First-principles data

| crystal | symmetry | system | theory | remark | result |
|---|---|---|---|---|---|
| Tl2TeCl4Br2 | I4/m | - | r2SCAN | - | orientationally averaged effective hole mass (harmonic average) 1.831 m_e |
| SrCuO2 | Cmcm | (100) surface, 8.9 Å film | r2SCAN | - | mean distance to the closest neighbouring atom 2.010 Å; film thickness measured between the outermost atomic centers 7.438 Å; minimum distance between any two atoms 1.865 Å |
| Ga1 O2 Tl1 | Ima2 | - | r2SCAN | - | mean atomic volume 15.7 Å³ per atom |
| Ir4Ni | R-3m | - | PBEsol | - | mean atomic volume 13.4 Å³ per atom |
| A15 Nb₃Ir | - | Si_{Ir} defect, 1 in 8 | r2SCAN | - | ΔE_sub 0.38 eV |
| (110)-oriented Mo5 Nb1 Ta4 surface | P4/mmm | 4.5 Å film | HSE06 | doubtful | DOS within ~0.2 eV of EF 0.945 states/eV per atom |
| Tl5Br4I | C2/m | - | r2SCAN | - | calculated lowest direct bandgap 2.496 eV |
| Mo3 S9 Se1 W2 | Cm | - | r2SCAN | doubtful: it includes the strain energy of another functional's geometry | ΔEf -0.93 eV per atom |
| Ni3 Rh1 Sb4 Sr2 | P4̄m2 | neutral V_{Ni} defect (5-fold site), 30-atom cell | r2SCAN | - | average outward displacement of the defect's nearest neighbors 0.067 Å; maximum host-atom displacement 0.212 Å |
| Al6 Co1 Fe1 Ru4 | Amm2 | - | PET-OMat-S (machine-learned potential) | not the ground state | ΔEf -0.58 eV per atom |
| (101̄0)-oriented Ba1 Sb1 Tl1 surface | P6₃mc | 4.2 Å film | HSE06 | doubtful: it includes the strain energy of another functional's geometry | E_surf 0.62 J/m^2 |
| Cd2 S3 Se3 Zn4 | Pm | neutral V_{Cd} defect (site 2 of 2), 24-atom cell, from the pure elements | PBEsol+D3(BJ) | doubtful: it includes the strain energy of another functional's geometry | ΔEf 3.50 eV |
| Ba1 Ca2 P2 | P3̄m1 | neutral V_{Ca} defect, 45-atom cell | PBEsol+SOC | - | net spin magnetic moment per cell 1.987 Bohr magnetons; highest spin magnetic moment among all atomic sites 0.170 Bohr magnetons; max. abs. orbital moment on a single atom 0.004 Bohr magnetons |
| C2 Nb2 Ti1 W1 | Pm | neutral V_{W} defect (site 2 of 2), 24-atom cell, from the pure elements | BEEF-vdW | doubtful: it includes the strain energy of another functional's geometry | ΔEf 4.34 eV |
| HfTi3Ni3Si5 | Pm | neutral Si vacancy (next to 2 Hf, 6 Si and 4 Ti), 24-atom cell | HSE06 | - | DOS within ~0.4 eV of EF 0.483 states/eV per atom |
| Al5NP3As | Imm2 | (010) surface, 5.7 Å film | HSE12 | - | ionisation energy 5.54 eV |